Calculated properties

We ran MS-B86bl on Pb2CdSnS4 [R3m] (remark: doubtful: it includes the strain energy of another functional's geometry) and found that its formation energy per atom is -0.38 eV per atom.
In experiments on unstrained MgSiO3 (clinoenstatite, P21/c), the refractive index is 1.654 (at 589 nm). We ran HSE06+BSE on ilmenite-type magnesium metasilicate (-3% isotropic strain within the (11-20) plane) and found that its reflectivity at 589 nm is 7.923 %, its refractive index n (λ = 589 nm) is 1.784, its refractive index n (λ = 193 nm) is 2.003 and its extinction coefficient at 193 nm is 0.000.
We ran DFT-PBEsol on AgMn2Nb3 [P4/mmm, No. 123] and found that its density of electronic states g(E) within roughly 0.2 eV on either side of the Fermi level is 0.690 states/eV per atom, its VRH shear modulus G is 73.42 GPa, its E_Hill is 195.4 GPa, its C11 is 340.5 GPa, its C12 is 125.9 GPa and its C13 is 135.7 GPa.
When C6H4F4Br2As2 [P-1, No. 2] is calculated with rVV10, the calculated bandgap is 1.81 eV.
When Cu3V [Pm-3m, No. 221] (in the VIr3 lattice) is calculated with DFT-PBEsol, the density of electronic states g(E) within roughly 0.2 eV on either side of the Fermi level is 0.654 states/eV per atom, the average Fermi velocity is 3.686 10⁵ m/s, the spin polarisation near the Fermi level is -4.70 % and the largest on-site spin moment is 2.096 μ_B.
Measurements on unstrained Fe (Im-3m) find a saturation moment per atom of 2.22 μB (bulk). When α-elemental iron (+3% isotropic strain within the (110) plane) is calculated with DFT-r2SCAN, the magnetic moment is 2.68 μB per atom.
When As3Cu2RbZn2 [P-4m2, No. 115] is calculated with DFT-HSE06 (remark: doubtful: it includes the strain energy of another functional's geometry), the formation energy per atom is -0.22 eV per atom.
We ran DFT-HSE06 on CuHg7 [Cmmm, No. 65] and found that its atomic volume is 22.9 Å3/atom.
We ran MACE-MPA-0 (machine-learned potential) on Ce2CoGe [P21/m, No. 11] and found that its min. optical phonon freq. at Γ (imag. as negative) is 48.50 cm^-1.
When O6S2SeYb6 [P-31m, No. 162] is calculated with DFT-PBEsol, the incompressibility is 137 GPa.
We ran rev-vdW-DF2 on Cu3VO4 [P-3m1] (on the lattice of Cu3PO4) (remark: doubtful) and found that its directionally averaged hole effective mass (harmonic mean) is 2.368 m₀.
We ran PBEsol+SOC on Co2Mg2Pb [P4/mbm, No. 127] and found that its magnetic moment is 0.21 μB per atom.